Simulation summary

Calculations on NaCaNi4In4 (P-1, #2) with r2SCAN meta-GGA yield an average nearest-neighbor distance around Ca (CN = 14) of 3.310 Å.